compound & symmetry & functional & remark & E$_{form}$ [eV atom⁻¹] & measured \\
\hline
Al2 Hf1 N4 V1 & R3m, no. 160 & WC & doubtful: it includes the strain energy of another functional's geometry & -1.58 & - \\
Fe6 In1 Si1 & R-3m, no. 166 & DFT (PBEsol) & - & -0.08 & - \\
Mn1 Ru1 V4 & P4/mmm, no. 123 & r2SCAN meta-GGA & - & -0.26 & - \\
Cu1 Pd1 Ti4 & I422, no. 97 & r2SCAN meta-GGA & - & -0.16 & - \\
Ag2 Mg1 Pd4 Zn1 & P4/mmm, no. 123 & HSE06 hybrid DFT & - & -0.52 & - \\
Cu2 Mg3 Pt1 Y3 & P-62m, no. 189 & HSE06 hybrid DFT & doubtful: it includes the strain energy of another functional's geometry & -0.48 & - \\
Fe4 Ga1 Ti3 & P4/mmm, no. 123 & DFT (PBEsol) & - & -0.43 & - \\
Co4 Fe1 Re3 & I4/mmm, no. 139 & r2SCAN meta-GGA & doubtful & 0.17 & - \\
C$_{11}$H$_{15}$AuCl$_2$N$_2$O$_2$ & P1, no. 1 & HSE06+D3(BJ) & doubtful: it includes the strain energy of another functional's geometry & -0.23 & - \\
Ge1 Mg2 O6 Si1 & Cc, no. 9 & DFT (PBEsol) & - & -2.58 & - \\
Al5 Nb1 Ti6 & P2/m, no. 10 & AM05 & doubtful: it includes the strain energy of another functional's geometry & -0.34 & - \\
C18H10F2N2S4 & P-1 & r2SCAN meta-GGA & doubtful: it includes the strain energy of another functional's geometry & -0.10 & - \\
AmI3 & P63/m & r2SCAN meta-GGA & - & -1.50 & - \\
Pt1 Si1 Ti1 & P-62m, no. 189 & LAK & - & -0.98 & - \\
As1 Sc4 Te4 & I4/m, no. 87 & DFT (PBEsol) & - & -1.21 & - \\
Au1 Cu1 Sb1 & P2$_1$3, no. 198 & HSE06 hybrid DFT & doubtful: it includes the strain energy of another functional's geometry & 0.00 & - \\
F10 K4 Ti1 V1 & C2/m, no. 12 & DFT (PBEsol) & - & -3.03 & - \\
As1 Ga7 Sb6 & I-4m2, no. 119 & PET-OMAD-S (machine-learned potential) & - & -0.14 & - \\
W2Si3C5 & Imm2 & MACE-MPA-0 (machine-learned potential) & - & 0.19 & - \\
Cr1 Mo5 N6 & C2/m, no. 12 & DFT (PBEsol) & - & -0.36 & - \\
In2 Te3 & I4$_1$md, no. 109 & vdW-DF2 & - & -0.28 & In2 Te3 (F-43m): formation enthalpy = -47 kcal/mol (298 K) \\
C2 Ti3 & P-3m1, no. 164 & HSE06 hybrid DFT & - & -0.89 & - \\
BeCuGaS3 & Cc & DFT (PBEsol) & - & -0.75 & - \\
AgCu6 & R-3m & DFT (PBEsol) & - & 0.09 & - \\
MgNb2S4 & Pnnm & DFT (PBEsol) & - & -1.36 & - \\
Ge2Si3C7 & Amm2 & r2SCAN meta-GGA & doubtful: it includes the strain energy of another functional's geometry & 0.95 & - \\
Au3 Ba1 Ge1 & I4mm, no. 107 & DFT (PBEsol) & - & -0.52 & - \\
In3GaAs2Sb2 & Pmm2 & SCAN & doubtful: it includes the strain energy of another functional's geometry & -0.21 & - \\
RhNi3Al4 & P4/mmm & r2SCAN meta-GGA & - & -0.78 & - \\
Nb1 S3 Sr1 & Pm-3m, no. 221 & MACE-MPA-0 (machine-learned potential) & - & -1.24 & - \\
Bi1 Cu2 La1 O2 S2 & Cmm2, no. 35 & r2SCAN meta-GGA & - & -1.56 & - \\
Hg4 P3 Rb1 & R-3m, no. 166 & HSE06 hybrid DFT & doubtful: it includes the strain energy of another functional's geometry & 0.03 & - \\